First-principles data

| Formula | Symmetry | System | Functional | Remark | Result | observed |
|---|---|---|---|---|---|---|
| α-gold monoselenide | - | Br dopant on a Se site (site 1 of 2), 1 out of 12 | r²SCAN+D3(BJ) | - | electronic DOS in a window of about ±0.4 eV centered on the Fermi energy 0.176 states/eV per atom | - |
| ordered GaP0.8As0.2(100) surface | Imm2 | film thickness 5.9 Å | MACE-MPA-0 (machine-learned potential) | - | γ_surf 0.7 J/m^2 | - |
| Nb2CSn MAX phase | P6_3/mmc | - | DFT (PBEsol) | - | unit-cell parameter a 3.228 Å; unit-cell edge length c 13.76 Å | a = 3.24, c = 13.8 Å (MAX phase) |
| ReSTe | R3m | freestanding sheet, 3L | PBE+D3(BJ) | - | average distance from each atom to its closest neighbor 2.504 Å; separation of the outermost nuclei along the surface normal 16.96 Å; average layer-to-layer distance 6.707 Å | - |
| PbMg2S3O12 | P6_3/m | neutral interstitial H, 36-atom host supercell, chemical potentials taken from the elemental phases | PW91 | doubtful: it includes the strain energy of another functional's geometry | E_form 2.3 eV | - |
| Heusler LuAu2In | - | Al dopant on an In site, 1 out of 8 | AM05 | - | electronic DOS in a window of about ±0.4 eV centered on the Fermi energy 0.367 states/eV per atom | - |
| TeSe | P2 | - | rVV10 | - | frequency of the highest optical mode at Γ in the computed cell 178.5 cm^-1; ΔH_mix from the P3121 end members Te and Se 8.394 meV atom⁻¹ | - |
| MgHgZn3S5 | R3m | - | PBE+D3 | doubtful: it includes the strain energy of another functional's geometry | formation enthalpy -0.8 eV per atom | - |
| Au3In2Ga4 | P-3m1 | (0001) surface, 10.8 Å film | DFT (PBEsol) | - | electronic DOS in a window of about ±0.2 eV centered on the Fermi energy 0.357 states/eV per atom | - |
| GeSb2Se2Te2 | R3m | freestanding sheet, 1L | r²SCAN+rVV10 | doubtful | workfunction 4.9 eV | - |
| Fe3Co2(0001) surface | R-3m | film thickness 4.1 Å | DFT (PBE) | - | workfunction 4.3 eV | - |
| Mg2InSn | Cmmm | - | DFT (PBE) | - | average distance d_avg from Mg to the 12 nearest atoms 3.235 Å | - |